{"compound": "Ti₈VSn₂", "space_group": "Immm", "method": "r2SCAN meta-GGA", "D(E_F) [per eV per atom]": 0.70}
{"compound": "Rb₂TiTeO₆", "space_group": "R3", "method": "r2SCAN meta-GGA", "NN Te–O separation [Å]": 1.93, "NN Ti–O separation [Å]": 1.96, "NN Rb–O separation [Å]": 2.68}
{"compound": "Rb₃Dy₂TmTe₆", "space_group": "C2/m", "method": "r2SCAN+rVV10", "NN Tm–Te separation [Å]": 3.06, "NN Dy–Te separation [Å]": 3.09, "NN Rb–Te separation [Å]": 3.60}
{"compound": "MnPd₅S", "space_group": "P4/mmm", "method": "r2SCAN meta-GGA", "average Bader volume of Mn [Å^3]": 11.0, "average Bader volume of Pd [Å^3]": 16.3, "average Bader volume of S [Å^3]": 13.8}
{"compound": "MoO(OH)", "space_group": "P2₁/m", "method": "r2SCAN+U+rVV10", "NN O–H separation [Å]": 1.04, "NN Mo–O separation [Å]": 2.11}
{"compound": "HfCuAu4", "space_group": "C2/m", "method": "r2SCAN meta-GGA", "L* (CIELAB colour)": 71, "CIE a*": 1, "CIELAB b* (+ yellow, − blue)": -5, "chroma in the CIE L*a*b* colour space": 6}
{"compound": "Sc₆CoSb₂", "space_group": "P6̄2m", "method": "r2SCAN meta-GGA", "n(Sb 5p) per atom summed over filled states": 4.1, "centroid of the occupied Sb 5p PDOS (E_F = 0) [eV]": -3.33}
{"compound": "Ba₂Al", "space_group": "I4/mmm", "method": "r2SCAN+rVV10", "interband contribution to ε_2 at 0.5 eV": 46, "interband contribution to ε_2 at 0.75 eV": 31, "interband contribution to ε_2 at 1 eV": 24, "interband contribution to ε_2 at 1.25 eV": 20, "interband contribution to ε_2 at 1.5 eV": 13, "interband contribution to ε_2 at 2 eV": 11}
{"compound": "Mg₂CrV₃O₁₁", "space_group": "P1̄", "method": "r2SCAN+U", "DOS effective mass m_d* of the conduction band [mₑ]": 6.5, "effective density of states for electrons at room temperature [per cm³]": 4.2e+20, "energy of the next same-spin conduction band above the lowest conduction band [eV]": 0.01, "density-of-states mass m_d* for holes [mₑ]": 20, "effective valence band density of states (300 K) [per cm³]": 2.2e+21, "ΔE to next VB (same spin) [eV]": 0.00}
{"compound": "Sc2NiCu", "space_group": "P4/mmm", "method": "r2SCAN meta-GGA", "NN Sc–Cu separation [Å]": 2.76, "NN Sc–Ni separation [Å]": 2.76}
{"compound": "Ba3Ag3Ga8", "space_group": "Immm", "method": "r2SCAN meta-GGA", "L* (CIELAB colour)": 80, "CIE a*": 0.00, "CIELAB b* (+ yellow, − blue)": -4, "chroma in the CIE L*a*b* colour space": 4}
{"compound": "KNaThF6", "space_group": "P-3", "method": "r2SCAN meta-GGA", "Na quadrupolar coupling magnitude [MHz]": 4.00, "Na NQR frequency ν_NQR (highest line) [MHz]": 2.00, "principal component of the electric field gradient at the thorium site [×10²¹ V/m²]": -15.6, "thorium electric field gradient (EFG) asymmetry parameter": 0.00, "Th quadrupolar coupling magnitude [MHz]": 1170, "Th NQR frequency ν_NQR (highest line) [MHz]": 351}